Calculated properties

r2SCAN predicts that Rh2BaGe2As4 (space group P1) has an enthalpy of formation of -0.54 eV/atom.

r2SCAN gives Ni2CuSi2 (nickel copper silicide) (space group C2/m) an enthalpy of formation of -0.37 eV/atom.

r2SCAN gives Th2MnFeCo2Si4 (space group P-4m2) an enthalpy of formation of -0.66 eV/atom.

r2SCAN gives In2IrO5 (indium iridium oxide) (space group Pnma) an enthalpy of formation of -1.37 eV/atom.

r2SCAN gives TaV2In (space group F-43m) an enthalpy of formation of 0.14 eV/atom.

r2SCAN gives CaCoC (calcium cobalt carbide) (space group P4_2/mmc) an enthalpy of formation of 0.08 eV/atom.

r2SCAN predicts that BaLaSn2N3 (space group C2/m) has an enthalpy of formation of -0.65 eV/atom.

optB86b-vdW predicts that As2TeSeS (space group P2_1/m) has an enthalpy of formation of -0.06 eV/atom.

r2SCAN gives Zr4Sb2O11 (space group Cc) (spin-restricted) an enthalpy of formation of -3.01 eV/atom.

r2SCAN gives Co4Pt3Sb (cobalt platinum antimonide) (space group R-3m) an enthalpy of formation of 0.03 eV/atom.

r2SCAN predicts that ZrSi2N4 (space group P6_1) has an enthalpy of formation of -1.34 eV/atom.

r²SCAN+U predicts that LiCrO2 (space group P-3m1) has an enthalpy of formation of -2.34 eV/atom.

r²SCAN+rVV10 predicts that Cu2Pd3Te4 (copper palladium telluride) (space group R-3m) has an enthalpy of formation of -0.23 eV/atom.

r²SCAN+rVV10 gives AlZn2AsO6 (space group R3) an enthalpy of formation of -2.03 eV/atom.

r2SCAN predicts that Ca3OsO6 (calcium osmium oxide) (space group P2_1/c) has an enthalpy of formation of -2.52 eV/atom.

r²SCAN+rVV10 predicts that YInHfTe5 (yttrium indium hafnium telluride) (space group Pm) has an enthalpy of formation of -0.94 eV/atom.

r²SCAN+U+rVV10 gives Mg2B6O9ClF2(NO3) (space group P3) (no spin) an enthalpy of formation of -2.38 eV/atom.

r2SCAN predicts that TaCo3 (space group P63/mmc) has an enthalpy of formation of -0.08 eV/atom.

r²SCAN+rVV10 predicts that IrZn2Sb (iridium zinc antimonide) (space group C2/m) has an enthalpy of formation of -0.26 eV/atom.

r²SCAN+U+rVV10 predicts that BaDyFe4O7 (barium dysprosium iron oxide) (space group P1) has an enthalpy of formation of -2.24 eV/atom.

r2SCAN gives CuGeC (space group P3) an enthalpy of formation of 0.07 eV/atom.

r2SCAN predicts that K3(ClO4)2Cl (space group P3m1) (no spin) has an enthalpy of formation of -0.90 eV/atom.

r²SCAN+rVV10 gives MgGe2Se5 (space group I4/mmm) an enthalpy of formation of -0.41 eV/atom.

r²SCAN+rVV10 gives Mg2Sc2Te5 (magnesium scandium telluride) (space group Cm) an enthalpy of formation of -1.23 eV/atom.